DFT results

Ti8CuNi2Pt (I4/mmm, no. 139) / DFT (r2SCAN) / density of electronic states g(E) within roughly 0.4 eV on either side of the Fermi level 0.769 states/eV per atom / modulus of rigidity (Hill average) 60.61 GPa / Young's modulus (Voigt–Reuss–Hill average) 160.5 GPa / mixing energy relative to Ti4NiPt and Ti4CuNi in the P4/mmm structure -7.668 meV atom⁻¹ / ν (Hill average) 0.324 / polycrystalline longitudinal elastic wave velocity vl 5.773 km s⁻¹
CaPt2Zn (C2/m) / DFT (r2SCAN) / cell length a 9.608 Å / b 5.547 Å / length of lattice vector c 8.690 Å